Calculated properties

Calculations on R-3m MoB2(01-12) on P63mc GaN(11-20) with r2SCAN+rVV10 (remark: this method failed a lab check: work of separation) yield an interfacial work of separation of 2.38 J/m2. With r2SCAN+rVV10, we obtain for SnF4(001)/YCuS2(100) an interfacial work of separation of 0.558 J/m2, a minimum interfacial distance of 2.24 Å and an interface dipole of 1.54 eV. With r2SCAN+rVV10, we obtain for Au(111)/TiGe2(010) an interfacial work of separation of 2.31 J/m2, a minimum interfacial distance of 2.50 Å and an interfacial contact potential of 0.596 eV. Calculations on Rh(111)/TaSi2(0001) with r2SCAN+rVV10 yield an interfacial work of separation of 5.91 J/m2, a minimum interfacial distance of 2.41 Å and an interfacial contact potential of 0.899 eV. With r2SCAN+rVV10, we obtain for Pm-3m KTaO3(110) on P63mc InN(11-20) an interfacial work of separation of 1.27 J/m2, a minimum interfacial distance of 2.09 Å and an interface dipole of 0.316 eV. With r2SCAN+rVV10, we obtain for In(101)/Ge(111), lattice match 3 (remark: this method failed a lab check: work of separation) an interfacial work of separation of 1.38 J/m2. With r2SCAN+rVV10, we obtain for Pt(111)/CsBr(110) (remark: this method failed a lab check: work of separation) an interfacial work of separation of 0.648 J/m2. With r2SCAN+rVV10, we obtain for R-3m PdCoO2(01-12) on I4/mmm Pt2Si(112) an interfacial work of separation of 1.89 J/m2, a minimum interfacial distance of 1.73 Å and an interfacial contact potential of -0.262 eV.